Simulation summary

Q: What does r²SCAN on HSE06 geometries give for the vacancy–vacancy complex (V_O–V_Ga) in InGaZnO4 (space group #10) (Ga and Zn ordered in rows, charge 0, spin 1/2, on the O site with 2 Ga and 2 Zn at a mean 1.99 Å, about C1 symmetry, nucleus: Zn with 4 O at 1.91 to 2.00 Å, 2.34 Å from the atom with the most spin) (remark: the isotropic part lacks core polarization)?
A: The isotropic hyperfine coupling constant of ⁶⁷Zn is -27.9 MHz and the axial hyperfine parameter b(⁶⁷Zn) (where A∥ = a + 2b) is 4.72 MHz.

Q: What does scalar-relativistic r²SCAN give for an isolated pair of neutral Al and Zr atoms (lowest electronic state found, positive if the Zr end is positive)?
A: The μ at 0.5 Å separation is 3.04 D, the μ at 0.6 Å separation is 4.81 D, the μ at 0.7 Å separation is 5.06 D, the μ at 0.8 Å separation is 4.64 D, the μ at 0.9 Å separation is 3.60 D and the μ at 1 Å separation is 3.19 D.

Task: estimate the r²SCAN result for antipolar orthorhombic (Pbca) Hf0.5Zr0.5O2 with Ca on 3.12% of the cation sites and compensating vacancies on 1.56% of the O sites (clamped to the polar phase's (001) plane at +2% biaxial strain, in its own lowest orientation, one quasi-random Zr16Hf15CaO63 cell) (remark: not checked against measurements).
Answer: film energy relative to the polar orthorhombic phase (Pca2_1) film -21.3 meV per formula unit

Q: What does r²SCAN with half a core hole give for an O atom (neighbours In at 2.01 Å (which has 4 O), In at 2.17 Å (6 O), In at 2.30 Å (6 O), Zn at 2.32 Å (5 O); 2.28 Å from the defect) at an O vacancy (charge +2; the missing O was bonded to 2 In and 1 Zn; nearest metals Zn at 2.0 Å, In at 2.4 Å, In at 2.6 Å, In at 3.1 Å and Zn at 3.1 Å) in amorphous multicomponent oxide with In, Ga and Zn cations in a mole ratio of 4:2:3 (broadened by 1 eV, energy scale aligned to the experimental peak of ZnO) (remark: such values missed their lab check; a learned potential made the glass)?
A: The leading-edge position of the O K-edge XAS at σ_abs = 0.25 Mb is 530.64 eV, the spectral centroid E_c of the oxygen K-edge absorption in the range 528 to 548 eV is 538.16 eV, the 1st peak energy in O K-XANES (of 3 peaks) is 534.0 eV, the O K-edge photoabsorption peak location (no. 2 of 3) is 536.8 eV and the oxygen K-edge NEXAFS peak position (3rd peak out of 3) is 540.7 eV.

Q: What does GGA-PBEsol give for the Σ53 (6-41)[11-2] symmetric tilt grain boundary in fcc Cu (remark: the same calculation in r2SCAN missed its lab check; may depend on the cell's size)?
A: The grain boundary energy per unit area is 0.809 J m-2.

Task: estimate the transition-state theory on ωB97M-V//r²SCAN+rVV10 (no better than guessing on published processes) result for the initial uptake of HfCl4 with no inhibitor on amorphous MoO3 with 4.1 OH per nm² (a model of molybdenum's native oxide) versus amorphous SiO2 with 4.1 OH per nm² (precursor at 10 Pa) (remark: r2SCAN+rVV10 missed its lab check on sticking probabilities; first steps on ideal surfaces, not a film's selectivity; one patch of a glass that a learned potential made; the slab has a lower form; this approach missed its lab check on selectivity).
Answer: orders of magnitude in uptake-rate ratio, oxidized Mo over SiO2, at 150 °C -0.2, orders of magnitude in uptake-rate ratio, oxidized Mo over SiO2, at 250 °C -0.6 and orders of magnitude in uptake-rate ratio, oxidized Mo over SiO2, at 350 °C -1.1

Task: estimate the DFT-LDA result for wurtzite GaN alloyed with Dy at 16.7% of the cation sites (stress-free, one Ga40Dy8N48 SQS, homogeneous ferroelectric reversal along the path through the layered-hexagonal nonpolar reference) (remark: not checked against measurements).
Answer: switching barrier E_b 351.7 meV per formula unit, energy difference between the reversed and initial states at fixed dopant positions 3.1 meV per formula unit and ½ΔP on switching, c-axis component 123.4 μC cm⁻²

Q: What does GGA-PBEsol give for C15 Laves phase BaPd2 (space group Fd-3m) (r2SCAN structure)?
A: The ballistic conductance per unit area across the (001) plane is 0.143 ×10¹⁵ S/m², the ballistic conductance per unit area across the (110) plane is 0.147 ×10¹⁵ S/m² and the ballistic conductance per unit area across the (111) plane is 0.153 ×10¹⁵ S/m².

Q: What does ωB97X-D3(BJ) give for gaseous AuBr2⁺ (singlet, rearranged, cation of: gold dibromide) (remark: a ground state's spin is unsure; the ion may have a lower form)?
A: The zero-point energy E_ZP is 0.037 eV.

Task: estimate the r²SCAN on HSE06 geometries result for nickel in an interstitial position in GaN (charge +1, spin 1/2, about Cs symmetry, nucleus: Ga with 4 N at 1.90 to 2.04 Å and 1 Ni at 2.38 Å, 2.38 Å from the atom with the most spin).
Answer: spin density integrated over the atom's Voronoi cell 0.001 electrons

Task: estimate the harmonic transition-state theory on r²SCAN+rVV10//rev-vdW-DF2 result for loss of one H atom from adsorbed CNH2 to the surface, forming CNH* and H*, on Si-terminated CoSi2(111) (remark: the same calculation in rev-vdW-DF2 missed its lab check on barriers).
Answer: log₁₀ of the forward rate constant k_f (s⁻¹) at 200 °C 1.5, log₁₀ of the forward rate constant k_f (s⁻¹) at 300 °C 3.5, log₁₀ of the forward rate constant k_f (s⁻¹) at 400 °C 5.0 and base-10 logarithm of the per-site reverse rate constant in s⁻¹ at 300 °C and unit coverages 1.3

Q: What does LAK + Landauer transport give for Al at the Σ11 [1-10] symmetric tilt grain boundary with (113) boundary plane in fcc Ir (Ir-site substitution, solute areal density 2.72 nm⁻²) (remark: the same calculation in r2SCAN missed its lab check on pure metals' clean boundaries; may not be converged)?
A: The segregation-induced change in GB specific resistance is 0.199 fΩ m², the specific resistance (resistance × area) is 0.497 fΩ m², the average probability of electron reflection is 49.9 % and the Landauer G/A is 1.005 ×10¹⁵ S/m².

Q: What does transition-state theory on rev-vdW-DF2//r²SCAN+rVV10 give for PCl3 adsorbed on H-terminated Si(110) (one H per top-layer Si atom) (1.25 nm² supercell, gas pressure 10 Pa) (remark: not checked against measurements)?
A: The log10 θ_mol,eq (fractional, non-reactive) at 250 °C is -9.7.

Q: What does r²SCAN+rVV10 give for the reaction O-H* + Ru(PhEt)(Et-chd) → O-Ru(PhEt)(Et-chd·H)* (Ru(PhEt)(Et-chd) = (1-ethyl-1,4-cyclohexadiene)(ethylbenzene)ruthenium) on methylated amorphous SiO2 with 2.8 Si-CH3/nm² and 1.4 OH/nm² (model of SiOCH) (1.45 nm² supercell) (remark: this method missed its lab check on barriers; a lower path may exist; one patch of a glass that a learned potential made; the slab may have a lower form)?
A: The surface reaction barrier starting from the adsorbed state is 1.34 eV and the saddle-point energy relative to the isolated reactants is 0.43 eV.

Q: What does HSE06 on r²SCAN+rVV10 geometries give for a free-standing (010) film of 6 cation layers cut from monoclinic (P21/c) ZrO2 (with 1 H2O taken up on each face per 27 Å² cell) (remark: not checked against measurements; sensitive to the arrangement of H; the k-mesh can miss a band edge)?
A: The IE (higher-E_vac face) is 7.88 eV, the ionisation energy I measured to the lower of the slab's two vacuum levels is 7.60 eV, the E_vac − E_CBM at the surface with the higher vacuum level is 2.44 eV, the electron affinity (EA) on the lower-vacuum-level side is 2.17 eV and the calculated VBM–CBM gap (counting any surface states) is 5.44 eV.

Q: What does HISS give for interstitial Rh in monoclinic HfO2 (space group P21/c) (net spin 0 μB at charge +3 and 1 μB at charge +2) (remark: a lower electronic state was found; an unsure charge correction; from an extrapolated curve; such barriers missed their lab check, and real ones can be far lower)?
A: The height of the crossing point above the initial-state minimum in the configuration coordinate diagram, electron capture at q = +3 is 0.94 eV.

Task: estimate the B3LYP-D4/C-PCM result for the intermediate in the aqueous cleavage of the Ge-Si bond of GeH(SiH3)(OH)-SiH3 (a cluster model of SiGe) by F⁻ (3 further explicit waters, etchant at 1 mol/L, direct path with no adduct; at this point: with the bond broken and a new group on the center).
Answer: r(Ge–Si_leaving) 4.192 angstrom, germanium–fluorine distance in the new bond 1.825 angstrom and angle between the newly formed bond and the leaving-group bond 101 degrees

Task: estimate the r²SCAN+rVV10 result for the reaction Si-N + HBr → Si-Br + H-N of one molecule with one Si-N bond in amorphous Si44N62H26 (a model of SiN:H at 20 at.% H concentration) (at one 1.79 Å bond picked for a low product and as typical, with the attacked Si bonded to 1 H and 3 N, and the leaving N to 1 H and 2 Si at angles of 109° and 136° to the bond) (remark: the glass is a bond-switching model; the molecule falls apart with no barrier; includes a lasting rearrangement of the glass).
Answer: ΔE_ZPE for the reaction (starting from the free gas and the empty glass) 0.19 eV

Task: estimate the harmonic transition-state theory on rev-vdW-DF2 result for the elementary step *Al(CH3CH(CH2)CH3)Cl2 → *Al(CH3CH(CH2)CH3)Cl + *Cl on RhAl(110) (Al/Rh-terminated) (remark: this method missed its lab check on barriers; no saddle was found on the path).
Answer: log₁₀ of the forward rate constant k_f (s⁻¹) at 200 °C 12.6, log₁₀ of the forward rate constant k_f (s⁻¹) at 300 °C 12.9, log₁₀ of the forward rate constant k_f (s⁻¹) at 400 °C 13.1, base-10 logarithm of the per-site reverse rate constant in s⁻¹ at 300 °C and unit coverages 12.4 and log10 of the probability of reaction per surface impingement from the gas at 300 °C 0.0

Q: What does transition-state theory with Eckart tunneling on PBE0-D3(BJ)//ωB97X-D3(BJ) give for the bimolecular oxidative-addition reaction between IrCl(CO)2(g) and H2(g) producing IrH2Cl(CO)2(g) (remark: the same calculation in ωB97M-V missed its lab check on rates; overstated, as the saddle lies below the reactants; may be far slower at low pressure)?
A: The log₁₀ of the rate coefficient in cm³ molecule⁻¹ s⁻¹ at 100 °C in the high-pressure limit is -9.1, the log₁₀ of the rate coefficient in cm³ molecule⁻¹ s⁻¹ at 200 °C in the high-pressure limit is -9.4, the log₁₀ of the rate coefficient in cm³ molecule⁻¹ s⁻¹ at 300 °C in the high-pressure limit is -9.8 and the log₁₀ of the rate coefficient in cm³ molecule⁻¹ s⁻¹ at 400 °C in the high-pressure limit is -10.0.

Q: What does DFT-LDA give for polar o-Hf0.5Zr0.5O2 with 18.8% of the cations replaced by Sb and 4.69% of the O sites left vacant as compensation (unstressed, one Hf13Zr13Sb6O61 special quasi-random structure, single-domain, long axis labelled 1, positive 3 along the polarization relative to the fluorite parent phase) (remark: not checked against measurements)?
A: The stress-form piezoelectric constant (e33) is -1.06 C m⁻², the stress-form piezoelectric constant (e31) is -1.23 C m⁻², the stress-form piezoelectric constant (e32) is -1.24 C m⁻², the stress-form piezoelectric constant (e15) is -0.29 C m⁻² and the stress-form piezoelectric constant (e24) is 0.49 C m⁻².

Task: estimate the DD-RSH-CAM result for ruthenium in an interstitial position in GaAs (remark: a lower state may be missing; spin-orbit coupling matters here, and is left out; less sure for a partly filled d or f shell; a charge may not be stable; this method missed its lab check).
Answer: (2+/1+) double donor level above the valence band 0.14 eV and (2+/1+) double donor level below the conduction band 1.43 eV

Task: estimate the GGA-PBEsol result for MoPt2Si3 (space group #26) (after r2SCAN structural relaxation, unit cell with a < c < b).
Answer: ballistic conductance per unit area across the (001) plane 0.346 ×10¹⁵ S/m², ballistic conductance per unit area across the (100) plane 0.322 ×10¹⁵ S/m², ballistic conductance per unit area across the (010) plane 0.188 ×10¹⁵ S/m², ballistic conductance per unit area across the (110) plane 0.307 ×10¹⁵ S/m², ballistic conductance per unit area across the (101) plane 0.355 ×10¹⁵ S/m² and ballistic conductance per unit area across the (011) plane 0.305 ×10¹⁵ S/m²

Task: estimate the ωB97X-D3(BJ) result for gaseous Mn(CO)5 (name: pentacarbonylmanganese).
Answer: min. Mn-C distance (centre to ligand) 1.821 angstrom, maximum centre-to-ligand Mn–C distance 1.861 angstrom, minimum bond angle θ(C–Mn–C) 89 degrees and ∠(C–Mn–C)_max 167 degrees

Q: What does r²SCAN+rVV10//rev-vdW-DF2 give for the elementary step CHCHC(CHC)CHC* + O* → CCHC(CHC)CHC* + OH* on Ni(111) (remark: not checked against measurements)?
A: The reaction energy with each species adsorbed separately is 0.15 eV.

Task: estimate the r²SCAN-D4//ωB97X-D3(BJ) result for gaseous Rh(OH)2⁺ (singlet, cation of: dihydroxorhodium) (remark: a ground state's spin is unsure).
Answer: E(triplet) − E(singlet) 0.04 eV and electronic energy of the quintet relative to the singlet 0.08 eV

Task: estimate the harmonic transition-state theory on optB88-vdW//rev-vdW-DF2 result for the reaction CNH2* → NH2* + C* on Si-terminated TiSi(210) (axes b < c < a) (remark: the same calculation in rev-vdW-DF2 missed its lab check on barriers).
Answer: log₁₀ of the forward rate constant k_f (s⁻¹) at 200 °C -3.2, log₁₀ of the forward rate constant k_f (s⁻¹) at 300 °C -0.2 and log₁₀ of the forward rate constant k_f (s⁻¹) at 400 °C 1.9

Q: What does PBEsol ΔSCF on r²SCAN+rVV10 geometries give for a surface Pt atom (bonded to 9 Pt, and to Cl of the adsorbate; level with the adsorbate-free surface's top heavy atom; one of 6 alike) beside the adsorbed product of the step MoO2Cl* → MoO2* + Cl* (earlier: MoO2Cl2 dissociates at its bond to Cl) on clean Pt(111) (surface concentration Γ = 0.94 nm⁻²) (remark: its lab check passed, but had no case like this; the program warned about the relaxation's electronic state; the product may have lower forms)?
A: The Pt 4f7/2 BE (vs. E_F, one-point calibration to experiment) is 70.99 eV and the platinum 4f7/2 core-electron binding energy shift (ΔCEBE) from the same level in the substrate is -0.08 eV.

Q: What does HSE give for Bi on In's site in zinc-blende InP (space group F-43m) (neutral) (remark: from a small supercell, whose images affect the defect strongly)?
A: The direction-independent on-site spring constant k of bismuth is 9.0 eV/Å².

Task: estimate the r²SCAN-D4//ωB97X-D3(BJ) result for dissociative electron attachment to gas-phase MoO2ClBr yielding Br⁻ and MoO2Cl (remark: not checked against measurements).
Answer: reaction threshold energy from thermochemistry at 0 K 0.46 eV

Q: What does transition-state theory on HSE06-D3(BJ)//r²SCAN+rVV10 give for the reaction [C2H3O2]* + MoO2Br2 → Br* + [C2H3O2]MoO2Br* at a full inhibitor layer of acetic acid (bound by AcOH + OH* → C2H3O2* + H2O; 5.4 per nm²) on amorphous Al2O3 with 7.2 OH per 100 Å² of surface (1.11 nm² supercell, gas pressure 10 Pa) (remark: not checked against measurements; a chelated product may be lower; from a constrained structure, not a true saddle; includes a rearrangement of the surface; one patch of a glass that a learned potential made; other bonds change too; the product can fall back, so it assumes a further step that takes 1 s; the reference layer relaxed to a lower form; the slab has a lower form; with estimated vibrations)?
A: The log10 of the net rate per site in s⁻¹ at 250 °C, ignoring competing reactions is -16.0, the log10 of the net rate per site in s⁻¹ at 400 °C, ignoring competing reactions is -15.5 and the log10 of the net rate per site in s⁻¹ at 550 °C, ignoring competing reactions is -15.2.

Q: What does PBE0-D3(BJ) give for gaseous Cu(hfac)2(OMe2) (hfac: hexafluoroacetylacetonato)?
A: The shortest Cu-O bond length (center to ligand) is 1.932 angstrom, the d_max(Cu-O), center to ligand is 2.321 angstrom, the partial charge on the central Cu from IAO population analysis is 1.32 e and the atoms-in-molecules (AIM) charge of the central Cu atom is 1.31 e.